Relaxed structures from a DFT study of these cases:
- a 2-atom Al cluster on bare CoSi2(111), ending in a Si-Co-Si trilayer
- a single Al adatom on bare CoSi2(111), ending in a Si-Co-Si trilayer
- a 3-atom Al cluster on bare CoSi2(111), ending in a Si-Co-Si trilayer
- a 4-atom Al cluster on bare CoSi2(111), ending in a Si-Co-Si trilayer
- a 5-atom Al cluster on bare CoSi2(111), ending in a Si-Co-Si trilayer
- a 6-atom Al cluster on bare CoSi2(111), ending in a Si-Co-Si trilayer

They can include metastable forms and reference structures, such as a clean host or a free molecule. Learned potentials proposed many of the starting structures, and made any amorphous part.

A slab (AlCo27Si54), relaxed in r2SCAN+rVV10 with the first 27 atoms held:
82
Lattice="11.2586 0 0 -5.6293 9.7502 0 0 0 26.1" pbc="T T F"
Si 0 0 2
Si 3.753 0 2
Si 7.506 0 2
Si -1.876 3.25 2
Si 1.876 3.25 2
Si 5.629 3.25 2
Si -3.753 6.5 2
Si 0 6.5 2
Si 3.753 6.5 2
Co 0 2.167 2.766
Co 3.753 2.167 2.766
Co 7.506 2.167 2.766
Co -1.876 5.417 2.766
Co 1.876 5.417 2.766
Co 5.629 5.417 2.766
Co -3.753 8.667 2.766
Co 0 8.667 2.766
Co 3.753 8.667 2.766
Si 1.876 1.083 3.532
Si 5.629 1.083 3.532
Si 9.382 1.083 3.532
Si 0 4.333 3.532
Si 3.753 4.333 3.532
Si 7.506 4.333 3.532
Si -1.876 7.584 3.532
Si 1.876 7.584 3.532
Si 5.629 7.584 3.532
Si 0.002 2.167 5.027
Si 3.754 2.161 5.024
Si 7.505 2.167 5.027
Si -1.876 5.408 5.036
Si 1.873 5.419 5.024
Si 5.634 5.418 5.024
Si -3.759 8.67 5.036
Si 0.008 8.67 5.036
Si 3.754 8.664 5.027
Co 9.383 1.083 5.843
Co 3.754 4.333 5.823
Co -1.876 7.583 5.828
Co 1.878 1.091 5.864
Co 5.63 1.091 5.864
Co 0.008 4.329 5.864
Co 7.499 4.329 5.864
Co 1.885 7.578 5.864
Co 5.623 7.578 5.865
Si 7.51 0.002 6.657
Si 11.256 0.001 6.657
Si 1.87 3.245 6.677
Si 5.638 3.245 6.677
Si 9.383 3.245 6.657
Si -3.749 6.501 6.664
Si -0.002 6.501 6.664
Si 3.754 6.508 6.677
Si -1.875 9.746 6.664
Si 3.754 4.332 8.006
Si 9.384 1.082 8.137
Si -1.875 7.582 8.105
Si 1.875 1.094 8.16
Si 5.633 1.094 8.16
Si 0.01 4.324 8.16
Si 7.498 4.324 8.16
Si 1.889 7.579 8.16
Si 5.619 7.579 8.16
Co -1.875 3.25 8.95
Co -5.626 9.748 8.95
Co 1.877 9.748 8.95
Co 1.937 3.283 9.032
Co 5.572 3.283 9.031
Co 3.754 6.431 9.032
Co -3.718 6.518 8.964
Co -0.032 6.518 8.964
Co -1.875 9.711 8.964
Si -0.001 2.164 9.607
Si 7.51 2.164 9.607
Si -1.875 5.407 9.621
Si -3.759 8.67 9.621
Si 0.009 8.67 9.621
Si 3.755 8.669 9.607
Si 3.754 2.017 9.651
Si 1.749 5.49 9.651
Si 5.76 5.49 9.651
Al 3.755 4.332 10.508

A slab (AlCo27Si54), relaxed in RPBE with the first 27 atoms held:
82
Lattice="11.2586 0 0 -5.6293 9.7502 0 0 0 26.1" pbc="T T F"
Si 0 0 2
Si 3.753 0 2
Si 7.506 0 2
Si -1.876 3.25 2
Si 1.876 3.25 2
Si 5.629 3.25 2
Si -3.753 6.5 2
Si 0 6.5 2
Si 3.753 6.5 2
Co 0 2.167 2.766
Co 3.753 2.167 2.766
Co 7.506 2.167 2.766
Co -1.876 5.417 2.766
Co 1.876 5.417 2.766
Co 5.629 5.417 2.766
Co -3.753 8.667 2.766
Co 0 8.667 2.766
Co 3.753 8.667 2.766
Si 1.876 1.083 3.532
Si 5.629 1.083 3.532
Si 9.382 1.083 3.532
Si 0 4.333 3.532
Si 3.753 4.333 3.532
Si 7.506 4.333 3.532
Si -1.876 7.584 3.532
Si 1.876 7.584 3.532
Si 5.629 7.584 3.532
Si 0 2.167 5.058
Si 3.753 2.16 5.058
Si 7.505 2.167 5.058
Si -1.876 5.408 5.065
Si 1.87 5.42 5.058
Si 5.635 5.42 5.058
Si -3.76 8.671 5.065
Si 0.007 8.671 5.065
Si 3.753 8.666 5.058
Co 1.876 1.089 5.941
Co 5.63 1.089 5.94
Co 9.382 1.083 5.919
Co 0.005 4.33 5.94
Co 3.753 4.333 5.899
Co 7.501 4.33 5.94
Co -1.876 7.583 5.892
Co 1.882 7.581 5.94
Co 5.623 7.581 5.941
Si 7.51 0.002 6.78
Si 11.254 0.002 6.78
Si 1.868 3.245 6.786
Si 5.637 3.245 6.786
Si 9.382 3.245 6.78
Si -3.749 6.502 6.778
Si -0.004 6.502 6.778
Si 3.753 6.509 6.786
Si -1.876 9.746 6.778
Si 3.753 4.333 8.134
Si -1.876 7.583 8.2
Si 1.873 1.094 8.281
Si 5.632 1.094 8.281
Si 9.382 1.083 8.256
Si 0.008 4.325 8.281
Si 7.498 4.325 8.281
Si 1.887 7.581 8.281
Si 5.618 7.581 8.281
Co -0.001 0 9.126
Co 7.506 0 9.126
Co -1.877 3.249 9.126
Co -3.705 6.527 9.131
Co -0.047 6.527 9.131
Co -1.876 9.695 9.131
Co 1.936 3.284 9.203
Co 5.57 3.284 9.203
Co 3.753 6.431 9.203
Si 3.753 2 9.848
Si -0.002 2.166 9.816
Si 7.507 2.166 9.816
Si -1.876 5.394 9.839
Si 1.732 5.5 9.848
Si 5.773 5.5 9.848
Si -3.773 8.678 9.839
Si 0.02 8.678 9.839
Si 3.753 8.668 9.816
Al 3.753 4.333 10.708

A slab (Al2Co27Si54), relaxed in r2SCAN+rVV10 with the first 27 atoms held:
83
Lattice="11.2586 0 0 -5.6293 9.7502 0 0 0 26.1" pbc="T T F"
Si 0 0 2
Si 3.753 0 2
Si 7.506 0 2
Si -1.876 3.25 2
Si 1.876 3.25 2
Si 5.629 3.25 2
Si -3.753 6.5 2
Si 0 6.5 2
Si 3.753 6.5 2
Co 0 2.167 2.766
Co 3.753 2.167 2.766
Co 7.506 2.167 2.766
Co -1.876 5.417 2.766
Co 1.876 5.417 2.766
Co 5.629 5.417 2.766
Co -3.753 8.667 2.766
Co 0 8.667 2.766
Co 3.753 8.667 2.766
Si 1.876 1.083 3.532
Si 5.629 1.083 3.532
Si 9.382 1.083 3.532
Si 0 4.333 3.532
Si 3.753 4.333 3.532
Si 7.506 4.333 3.532
Si -1.876 7.584 3.532
Si 1.876 7.584 3.532
Si 5.629 7.584 3.532
Si 0.007 2.165 5.043
Si 3.752 2.168 5.043
Si 7.495 2.16 5.041
Si -1.875 5.425 5.046
Si 1.891 5.425 5.029
Si 5.612 5.417 5.045
Si 0.005 8.661 5.042
Si 3.746 8.651 5.046
Si -3.738 8.674 5.052
Co 9.375 1.071 5.832
Co 0.02 4.349 5.815
Co 7.49 4.337 5.829
Co 5.634 7.587 5.827
Co 1.876 1.098 5.87
Co 5.625 1.08 5.853
Co 3.736 4.333 5.857
Co -1.864 7.582 5.871
Co 1.868 7.572 5.861
Si 9.371 3.251 6.526
Si 3.746 0.006 6.641
Si 11.254 -0.001 6.622
Si 5.614 3.252 6.61
Si 3.757 6.507 6.633
Si 7.5 6.505 6.624
Si 1.865 9.747 6.617
Si 1.876 3.256 6.658
Si -0.001 6.508 6.661
Si -0.014 4.324 8.023
Si 9.362 1.08 8.123
Si 3.741 4.329 8.147
Si 7.494 4.319 8.12
Si 5.653 7.595 8.109
Si 1.885 1.107 8.166
Si 5.618 1.075 8.151
Si -1.85 7.579 8.168
Si 1.868 7.575 8.151
Co -1.855 3.266 8.818
Co 5.621 3.252 8.911
Co 3.804 6.529 8.935
Co 7.498 6.501 8.933
Co 1.871 9.745 8.922
Co 5.624 9.744 8.931
Co 1.806 3.306 9.04
Co 0.014 6.414 9.043
Co -1.883 9.749 8.953
Si -0.031 2.085 9.576
Si 3.741 2.183 9.571
Si 7.476 2.158 9.618
Si -1.964 5.439 9.578
Si 5.634 5.419 9.566
Si 2.031 5.511 9.614
Si -3.77 8.664 9.573
Si 0 8.659 9.57
Si 3.752 8.677 9.566
Al 0.108 4.393 10.683
Al 9.172 3.136 11.227

A slab (Al2Co27Si54), relaxed in r2SCAN+rVV10 with the first 27 atoms held:
83
Lattice="11.2586 0 0 -5.6293 9.7502 0 0 0 26.1" pbc="T T F"
Si 0 0 2
Si 3.753 0 2
Si 7.506 0 2
Si -1.876 3.25 2
Si 1.876 3.25 2
Si 5.629 3.25 2
Si -3.753 6.5 2
Si 0 6.5 2
Si 3.753 6.5 2
Co 0 2.167 2.766
Co 3.753 2.167 2.766
Co 7.506 2.167 2.766
Co -1.876 5.417 2.766
Co 1.876 5.417 2.766
Co 5.629 5.417 2.766
Co -3.753 8.667 2.766
Co 0 8.667 2.766
Co 3.753 8.667 2.766
Si 1.876 1.083 3.532
Si 5.629 1.083 3.532
Si 9.382 1.083 3.532
Si 0 4.333 3.532
Si 3.753 4.333 3.532
Si 7.506 4.333 3.532
Si -1.876 7.584 3.532
Si 1.876 7.584 3.532
Si 5.629 7.584 3.532
Si -0.003 2.177 5.037
Si 3.768 2.175 5.017
Si 7.481 2.173 5.03
Si -1.864 5.424 5.037
Si 1.882 5.41 5.029
Si 5.623 5.392 5.03
Si -3.745 8.658 5.037
Si -0.003 8.674 5.029
Si 3.738 8.658 5.032
Co 1.898 1.095 5.818
Co 9.359 1.088 5.832
Co 7.514 4.338 5.832
Co 5.622 7.56 5.832
Co 5.612 1.085 5.866
Co 0.014 4.333 5.882
Co 3.746 4.317 5.865
Co -1.87 7.595 5.882
Co 1.871 7.58 5.862
Si 5.619 9.744 6.518
Si 3.743 6.489 6.64
Si 1.862 9.747 6.64
Si 3.757 0.004 6.681
Si -1.876 3.253 6.651
Si 1.883 3.251 6.681
Si 5.642 3.257 6.664
Si -3.75 6.498 6.651
Si 0 6.5 6.68
Si 1.841 1.063 8.031
Si 9.354 1.071 8.121
Si 7.538 4.351 8.109
Si 5.605 7.565 8.121
Si 5.616 1.083 8.154
Si 0.027 4.328 8.178
Si 3.747 4.321 8.154
Si -1.867 7.609 8.178
Si 1.86 7.573 8.153
Co 5.622 9.746 8.792
Co 3.745 6.488 8.936
Co 1.862 9.749 8.936
Co 5.698 3.29 8.961
Co 9.379 3.25 8.956
Co -0.004 6.497 8.987
Co 7.504 6.496 8.955
Co 3.677 0.069 9.053
Co 1.898 3.15 9.052
Si -0.081 2.169 9.585
Si 7.52 2.161 9.599
Si 3.938 2.273 9.647
Si -1.886 5.41 9.61
Si 1.884 5.397 9.599
Si 5.631 5.431 9.599
Si -3.79 8.595 9.585
Si 3.713 8.644 9.636
Si -0.013 8.683 9.599
Al 2.019 1.167 10.705
Al 5.457 9.632 11.19

A slab (Al2Co27Si54), relaxed in r2SCAN+rVV10 with the first 27 atoms held:
83
Lattice="11.2586 0 0 -5.6293 9.7502 0 0 0 26.1" pbc="T T F"
Si 0 0 2
Si 3.753 0 2
Si 7.506 0 2
Si -1.876 3.25 2
Si 1.876 3.25 2
Si 5.629 3.25 2
Si -3.753 6.5 2
Si 0 6.5 2
Si 3.753 6.5 2
Co 0 2.167 2.766
Co 3.753 2.167 2.766
Co 7.506 2.167 2.766
Co -1.876 5.417 2.766
Co 1.876 5.417 2.766
Co 5.629 5.417 2.766
Co -3.753 8.667 2.766
Co 0 8.667 2.766
Co 3.753 8.667 2.766
Si 1.876 1.083 3.532
Si 5.629 1.083 3.532
Si 9.382 1.083 3.532
Si 0 4.333 3.532
Si 3.753 4.333 3.532
Si 7.506 4.333 3.532
Si -1.876 7.584 3.532
Si 1.876 7.584 3.532
Si 5.629 7.584 3.532
Si 0.006 2.14 5.03
Si 3.747 2.16 5.029
Si 7.493 2.174 5.038
Si -1.885 5.406 5.038
Si 1.893 5.407 5.032
Si 5.632 5.424 5.03
Si -3.767 8.675 5.017
Si 0.005 8.68 5.037
Si 3.779 8.674 5.03
Co 9.373 1.088 5.832
Co 0.008 4.308 5.831
Co -1.896 7.595 5.818
Co 1.903 7.59 5.83
Co 1.883 1.066 5.866
Co 5.614 1.084 5.883
Co 3.759 4.329 5.862
Co 7.498 4.346 5.884
Co 5.647 7.586 5.866
Si 0.012 6.494 6.506
Si 7.505 0.004 6.649
Si 1.888 3.237 6.64
Si 9.377 3.248 6.649
Si 3.769 6.496 6.64
Si 11.245 0.007 6.663
Si 5.629 3.25 6.682
Si -3.756 6.506 6.68
Si -1.883 9.749 6.679
Si -1.832 7.557 8.032
Si 9.345 1.104 8.109
Si 0.026 4.308 8.12
Si 1.91 7.572 8.118
Si 1.882 1.068 8.154
Si 5.599 1.077 8.181
Si 3.769 4.323 8.153
Si 7.495 4.362 8.18
Si 5.644 7.585 8.154
Co 0.021 6.487 8.773
Co 1.885 3.234 8.938
Co 3.769 6.499 8.937
Co 7.504 0 8.954
Co 11.183 0.043 8.96
Co 5.633 3.248 8.989
Co 9.38 3.25 8.954
Co -3.676 6.574 9.053
Co -1.903 9.645 9.051
Si 3.745 2.143 9.599
Si -0.003 2.184 9.598
Si 7.513 2.161 9.609
Si -1.834 5.352 9.581
Si 1.922 5.39 9.637
Si 5.644 5.435 9.599
Si 0.078 8.659 9.581
Si 3.736 8.66 9.597
Si -3.951 8.779 9.655
Al -2.035 7.672 10.705
Al 0.167 6.395 11.17

A slab (Al2Co27Si54), relaxed in RPBE with the first 27 atoms held:
83
Lattice="11.2586 0 0 -5.6293 9.7502 0 0 0 26.1" pbc="T T F"
Si 0 0 2
Si 3.753 0 2
Si 7.506 0 2
Si -1.876 3.25 2
Si 1.876 3.25 2
Si 5.629 3.25 2
Si -3.753 6.5 2
Si 0 6.5 2
Si 3.753 6.5 2
Co 0 2.167 2.766
Co 3.753 2.167 2.766
Co 7.506 2.167 2.766
Co -1.876 5.417 2.766
Co 1.876 5.417 2.766
Co 5.629 5.417 2.766
Co -3.753 8.667 2.766
Co 0 8.667 2.766
Co 3.753 8.667 2.766
Si 1.876 1.083 3.532
Si 5.629 1.083 3.532
Si 9.382 1.083 3.532
Si 0 4.333 3.532
Si 3.753 4.333 3.532
Si 7.506 4.333 3.532
Si -1.876 7.584 3.532
Si 1.876 7.584 3.532
Si 5.629 7.584 3.532
Si -3.756 8.668 5.046
Si 0.007 2.149 5.06
Si 3.745 2.16 5.059
Si 7.488 2.177 5.073
Si -1.875 5.412 5.062
Si 1.884 5.412 5.064
Si 5.631 5.427 5.059
Si 0.005 8.668 5.062
Si 3.772 8.669 5.06
Co 1.883 1.065 5.948
Co 9.37 1.09 5.896
Co 0.008 4.314 5.909
Co 3.761 4.329 5.927
Co -1.887 7.59 5.903
Co 1.898 7.586 5.909
Co 5.648 7.587 5.948
Co 5.609 1.078 5.96
Co 7.5 4.354 5.96
Si 0.021 6.488 6.709
Si 7.502 0.002 6.769
Si 11.238 0.012 6.782
Si 1.887 3.243 6.767
Si 5.632 3.249 6.797
Si 9.378 3.252 6.769
Si -3.751 6.511 6.806
Si 3.764 6.495 6.768
Si -1.886 9.743 6.806
Si 9.344 1.106 8.211
Si 0.022 4.329 8.242
Si -1.837 7.56 8.167
Si 1.891 7.566 8.242
Si 1.877 1.074 8.287
Si 5.594 1.073 8.304
Si 3.767 4.325 8.26
Si 7.497 4.369 8.304
Si 5.638 7.588 8.287
Co 7.515 0.011 9.121
Co 11.171 0.05 9.131
Co 9.377 3.236 9.121
Co 1.889 3.251 9.116
Co 0.003 6.499 9.054
Co 3.758 6.488 9.116
Co 5.63 3.25 9.151
Co -3.675 6.585 9.25
Co -1.911 9.64 9.249
Si 3.746 2.144 9.813
Si 0.007 2.2 9.816
Si 7.505 2.167 9.829
Si -1.844 5.332 9.81
Si 5.645 5.434 9.813
Si 3.727 8.644 9.816
Si 0.09 8.681 9.81
Si 1.916 5.394 9.895
Si -3.956 8.784 9.87
Al -2.019 7.666 11.014
Al 0.177 6.396 11.565

A slab (Al3Co27Si54), relaxed in r2SCAN+rVV10 with the first 27 atoms held:
84
Lattice="11.2586 0 0 -5.6293 9.7502 0 0 0 26.1" pbc="T T F"
Si 0 0 2
Si 3.753 0 2
Si 7.506 0 2
Si -1.876 3.25 2
Si 1.876 3.25 2
Si 5.629 3.25 2
Si -3.753 6.5 2
Si 0 6.5 2
Si 3.753 6.5 2
Co 0 2.167 2.766
Co 3.753 2.167 2.766
Co 7.506 2.167 2.766
Co -1.876 5.417 2.766
Co 1.876 5.417 2.766
Co 5.629 5.417 2.766
Co -3.753 8.667 2.766
Co 0 8.667 2.766
Co 3.753 8.667 2.766
Si 1.876 1.083 3.532
Si 5.629 1.083 3.532
Si 9.382 1.083 3.532
Si 0 4.333 3.532
Si 3.753 4.333 3.532
Si 7.506 4.333 3.532
Si -1.876 7.584 3.532
Si 1.876 7.584 3.532
Si 5.629 7.584 3.532
Si -0.001 2.148 5.033
Si 3.752 2.166 5.025
Si 7.514 2.167 5.021
Si -1.867 5.423 5.03
Si 1.875 5.425 5.024
Si 5.633 5.424 5.022
Si -3.77 8.676 5.033
Si 0.006 8.661 5.025
Si 3.75 8.665 5.019
Co 5.634 1.077 5.837
Co 0.012 4.313 5.839
Co 3.75 4.341 5.838
Co 7.515 4.339 5.839
Co -1.888 7.605 5.839
Co 1.886 1.089 5.896
Co 9.374 1.068 5.869
Co 1.887 7.59 5.874
Co 5.612 7.584 5.869
Si 9.382 3.24 6.649
Si 5.646 3.259 6.623
Si -0.011 6.494 6.616
Si 7.496 6.505 6.649
Si 3.757 0.003 6.676
Si 1.881 3.252 6.676
Si 3.751 6.501 6.683
Si 1.876 9.748 6.683
Si 5.624 9.747 6.677
Si 5.644 1.117 8.055
Si 0 4.292 8.115
Si 3.79 4.329 8.056
Si 7.519 4.341 8.111
Si -1.913 7.606 8.116
Si 1.88 1.086 8.192
Si 9.364 1.062 8.163
Si 1.884 7.588 8.157
Si 5.601 7.577 8.163
Co -0.078 6.456 8.885
Co 3.82 0.021 9.041
Co -1.86 3.244 8.955
Co 1.927 3.299 9.04
Co 5.655 3.264 8.964
Co -3.75 6.517 8.955
Co 5.623 9.747 8.98
Co 7.433 0.013 9.062
Co 3.728 6.43 9.063
Si 0.001 2.17 9.611
Si 3.75 2.166 9.59
Si 7.584 2.222 9.633
Si -1.909 5.398 9.591
Si 1.704 5.5 9.572
Si 5.716 5.454 9.634
Si -0.015 8.478 9.572
Si -3.75 8.665 9.611
Si 3.744 8.662 9.619
Al 5.704 0.846 10.748
Al 3.581 4.52 10.75
Al 5.554 3.209 11.546

A slab (Al3Co27Si54), relaxed in RPBE with the first 27 atoms held:
84
Lattice="11.2586 0 0 -5.6293 9.7502 0 0 0 26.1" pbc="T T F"
Si 0 0 2
Si 3.753 0 2
Si 7.506 0 2
Si -1.876 3.25 2
Si 1.876 3.25 2
Si 5.629 3.25 2
Si -3.753 6.5 2
Si 0 6.5 2
Si 3.753 6.5 2
Co 0 2.167 2.766
Co 3.753 2.167 2.766
Co 7.506 2.167 2.766
Co -1.876 5.417 2.766
Co 1.876 5.417 2.766
Co 5.629 5.417 2.766
Co -3.753 8.667 2.766
Co 0 8.667 2.766
Co 3.753 8.667 2.766
Si 1.876 1.083 3.532
Si 5.629 1.083 3.532
Si 9.382 1.083 3.532
Si 0 4.333 3.532
Si 3.753 4.333 3.532
Si 7.506 4.333 3.532
Si -1.876 7.584 3.532
Si 1.876 7.584 3.532
Si 5.629 7.584 3.532
Si 3.749 8.665 5.048
Si -0.002 2.146 5.062
Si 3.752 2.166 5.059
Si 7.513 2.167 5.054
Si -1.867 5.422 5.06
Si 1.874 5.424 5.058
Si 5.633 5.423 5.054
Si -3.772 8.676 5.062
Si 0.005 8.662 5.058
Co 5.634 1.079 5.916
Co 9.373 1.065 5.947
Co 0.011 4.31 5.908
Co 3.751 4.34 5.916
Co 7.516 4.34 5.915
Co -1.892 7.605 5.908
Co 5.609 7.585 5.947
Co 1.884 1.088 5.974
Co 1.886 7.589 5.957
Si 5.646 3.26 6.742
Si -0.018 6.49 6.725
Si 3.758 0.004 6.784
Si 9.381 3.236 6.761
Si 1.883 3.253 6.784
Si 3.749 6.498 6.796
Si 7.493 6.506 6.761
Si 1.873 9.749 6.796
Si 5.624 9.748 6.795
Si 5.643 1.117 8.186
Si 0.003 4.287 8.225
Si 3.789 4.328 8.186
Si 7.517 4.34 8.231
Si -1.916 7.61 8.225
Si 1.88 1.086 8.312
Si 9.358 1.059 8.286
Si 1.884 7.588 8.285
Si 5.596 7.574 8.286
Co -0.088 6.45 9.036
Co -1.857 3.244 9.117
Co 5.655 3.264 9.145
Co -3.749 6.52 9.117
Co 5.62 9.745 9.148
Co 3.819 0.017 9.21
Co 7.428 0.015 9.243
Co 1.923 3.3 9.21
Co 3.726 6.425 9.243
Si 0.005 2.169 9.811
Si 3.744 2.162 9.799
Si 7.591 2.228 9.846
Si -1.916 5.395 9.791
Si 1.696 5.502 9.765
Si 5.724 5.458 9.846
Si -0.017 8.469 9.765
Si -3.748 8.67 9.811
Si 3.74 8.659 9.823
Al 5.697 0.84 10.989
Al 3.574 4.515 10.989
Al 5.594 3.231 11.81

A slab (Al4Co27Si54), relaxed in r2SCAN+rVV10 with the first 27 atoms held:
85
Lattice="11.2586 0 0 -5.6293 9.7502 0 0 0 26.1" pbc="T T F"
Si 0 0 2
Si 3.753 0 2
Si 7.506 0 2
Si -1.876 3.25 2
Si 1.876 3.25 2
Si 5.629 3.25 2
Si -3.753 6.5 2
Si 0 6.5 2
Si 3.753 6.5 2
Co 0 2.167 2.766
Co 3.753 2.167 2.766
Co 7.506 2.167 2.766
Co -1.876 5.417 2.766
Co 1.876 5.417 2.766
Co 5.629 5.417 2.766
Co -3.753 8.667 2.766
Co 0 8.667 2.766
Co 3.753 8.667 2.766
Si 1.876 1.083 3.532
Si 5.629 1.083 3.532
Si 9.382 1.083 3.532
Si 0 4.333 3.532
Si 3.753 4.333 3.532
Si 7.506 4.333 3.532
Si -1.876 7.584 3.532
Si 1.876 7.584 3.532
Si 5.629 7.584 3.532
Si 0.016 2.175 5.025
Si 3.738 2.175 5.024
Si 7.506 2.159 5.026
Si -1.868 5.412 5.02
Si 1.877 5.399 5.024
Si 5.623 5.412 5.02
Si -3.752 8.675 5.02
Si 0.006 8.67 5.026
Si 3.748 8.67 5.026
Co 7.506 4.328 5.837
Co -1.871 7.586 5.837
Co 5.625 7.586 5.837
Co 1.877 1.08 5.884
Co 5.608 1.096 5.854
Co 9.405 1.096 5.854
Co -0.002 4.335 5.884
Co 3.756 4.335 5.884
Co 1.877 7.558 5.854
Si 7.506 0 6.596
Si -3.753 6.5 6.621
Si 0.005 0.002 6.671
Si 3.748 0.002 6.671
Si 1.877 3.25 6.673
Si -1.872 3.253 6.671
Si 5.625 3.253 6.671
Si 0 6.494 6.671
Si 3.754 6.494 6.671
Si 5.598 1.101 8.131
Si 9.415 1.101 8.131
Si 7.506 4.338 8.05
Si 1.877 7.546 8.131
Si -1.881 7.58 8.05
Si 5.635 7.58 8.05
Si 1.877 1.081 8.174
Si -0.001 4.334 8.175
Si 3.756 4.334 8.174
Co 7.507 -0.001 8.851
Co 1.877 3.249 8.98
Co 5.685 3.256 9.047
Co 9.328 3.256 9.047
Co -3.753 6.5 8.966
Co -0.033 6.544 9.047
Co 3.787 6.544 9.047
Co -1.854 9.698 9.047
Co 5.608 9.699 9.047
Si 7.506 2.017 9.564
Si 0.001 2.167 9.62
Si 3.753 2.167 9.619
Si -1.844 5.398 9.564
Si 1.877 5.415 9.62
Si 5.597 5.397 9.563
Si -3.752 8.704 9.563
Si 0.13 8.741 9.564
Si 3.624 8.741 9.564
Al 7.506 4.144 10.78
Al -1.712 7.677 10.78
Al 5.468 7.676 10.779
Al -3.751 6.499 11.808

A slab (Al4Co27Si54), relaxed in r2SCAN+rVV10 with the first 27 atoms held:
85
Lattice="11.2586 0 0 -5.6293 9.7502 0 0 0 26.1" pbc="T T F"
Si 0 0 2
Si 3.753 0 2
Si 7.506 0 2
Si -1.876 3.25 2
Si 1.876 3.25 2
Si 5.629 3.25 2
Si -3.753 6.5 2
Si 0 6.5 2
Si 3.753 6.5 2
Co 0 2.167 2.766
Co 3.753 2.167 2.766
Co 7.506 2.167 2.766
Co -1.876 5.417 2.766
Co 1.876 5.417 2.766
Co 5.629 5.417 2.766
Co -3.753 8.667 2.766
Co 0 8.667 2.766
Co 3.753 8.667 2.766
Si 1.876 1.083 3.532
Si 5.629 1.083 3.532
Si 9.382 1.083 3.532
Si 0 4.333 3.532
Si 3.753 4.333 3.532
Si 7.506 4.333 3.532
Si -1.876 7.584 3.532
Si 1.876 7.584 3.532
Si 5.629 7.584 3.532
Si 0.001 2.165 5.032
Si 3.755 2.159 5.034
Si 7.508 2.165 5.031
Si -1.874 5.424 5.025
Si 1.873 5.418 5.034
Si 5.637 5.418 5.034
Si -3.743 8.661 5.025
Si -0.005 8.661 5.025
Si 3.755 8.666 5.032
Co 1.882 1.075 5.846
Co 5.628 1.075 5.846
Co -0.002 4.338 5.847
Co 3.755 4.332 5.839
Co 7.513 4.338 5.846
Co 1.871 7.583 5.846
Co 5.639 7.582 5.846
Co 9.384 1.082 5.877
Co -1.874 7.582 5.862
Si 1.873 3.245 6.626
Si 5.637 3.245 6.626
Si 3.755 6.505 6.626
Si -1.874 3.252 6.662
Si -3.748 6.5 6.677
Si -0.001 6.5 6.677
Si -5.624 9.747 6.659
Si -1.874 9.746 6.677
Si 1.875 9.747 6.661
Si 1.891 1.054 8.131
Si 5.622 1.054 8.131
Si 3.757 4.331 8.13
Si -0.014 4.353 8.132
Si 7.527 4.354 8.131
Si -1.873 7.581 8.149
Si 1.852 7.585 8.131
Si 5.662 7.585 8.131
Si 9.385 1.081 8.163
Co 1.871 3.241 8.911
Co 5.643 3.242 8.911
Co 3.757 6.509 8.911
Co -1.873 3.284 9.005
Co -3.748 6.498 8.995
Co 0.003 6.498 8.996
Co -5.595 9.73 9
Co -1.873 9.747 8.995
Co 1.848 9.73 9.004
Si 0.049 2.192 9.588
Si 3.758 2.177 9.565
Si 7.462 2.191 9.591
Si 1.891 5.408 9.563
Si 5.623 5.407 9.565
Si 3.756 8.612 9.586
Si -1.873 5.446 9.674
Si -3.724 8.65 9.676
Si -0.023 8.649 9.674
Al 7.961 0.257 11.317
Al 10.82 0.252 11.315
Al 9.386 2.723 11.318
Al 9.395 1.07 13.266

A slab (Al4Co27Si54), relaxed in r2SCAN+rVV10 with the first 27 atoms held:
85
Lattice="11.2586 0 0 -5.6293 9.7502 0 0 0 26.1" pbc="T T F"
Si 0 0 2
Si 3.753 0 2
Si 7.506 0 2
Si -1.876 3.25 2
Si 1.876 3.25 2
Si 5.629 3.25 2
Si -3.753 6.5 2
Si 0 6.5 2
Si 3.753 6.5 2
Co 0 2.167 2.766
Co 3.753 2.167 2.766
Co 7.506 2.167 2.766
Co -1.876 5.417 2.766
Co 1.876 5.417 2.766
Co 5.629 5.417 2.766
Co -3.753 8.667 2.766
Co 0 8.667 2.766
Co 3.753 8.667 2.766
Si 1.876 1.083 3.532
Si 5.629 1.083 3.532
Si 9.382 1.083 3.532
Si 0 4.333 3.532
Si 3.753 4.333 3.532
Si 7.506 4.333 3.532
Si -1.876 7.584 3.532
Si 1.876 7.584 3.532
Si 5.629 7.584 3.532
Si -0.004 2.169 5.032
Si 3.757 2.17 5.033
Si 7.506 2.174 5.024
Si -1.883 5.412 5.024
Si 1.877 5.416 5.032
Si 5.636 5.413 5.024
Si -3.753 8.662 5.033
Si -0.001 8.667 5.033
Si 3.754 8.667 5.032
Co 1.877 1.083 5.84
Co 5.633 1.09 5.848
Co 9.379 1.09 5.848
Co -0.007 4.333 5.849
Co 3.76 4.334 5.849
Co -1.88 7.577 5.848
Co 5.632 7.577 5.849
Co 7.506 4.333 5.865
Co 1.877 7.583 5.879
Si 1.877 3.255 6.63
Si -1.871 9.747 6.629
Si 5.625 9.747 6.63
Si 7.506 0.004 6.66
Si 5.631 3.252 6.678
Si 9.38 3.251 6.678
Si -0.003 6.498 6.66
Si 3.756 6.498 6.663
Si 7.505 6.497 6.678
Si 1.877 1.083 8.129
Si 5.647 1.107 8.132
Si 9.365 1.106 8.132
Si -0.028 4.336 8.133
Si 3.782 4.338 8.133
Si 7.506 4.333 8.149
Si -1.888 7.556 8.132
Si 5.64 7.557 8.133
Si 1.877 7.583 8.167
Co 1.877 3.261 8.916
Co -1.867 9.745 8.916
Co 5.62 9.745 8.916
Co 7.506 0.037 9.002
Co 5.632 3.251 8.999
Co 9.38 3.251 8.999
Co -0.032 6.481 9.003
Co 3.784 6.482 9.007
Co 7.506 6.497 8.999
Si 0.011 2.16 9.565
Si 3.742 2.16 9.566
Si 1.877 5.363 9.59
Si -3.752 8.68 9.566
Si -0.045 8.694 9.585
Si 3.8 8.694 9.589
Si 7.506 2.196 9.678
Si -1.903 5.402 9.677
Si 5.655 5.402 9.677
Al 0.441 6.762 11.314
Al 3.297 6.765 11.317
Al 1.873 9.241 11.314
Al 1.862 7.593 13.255
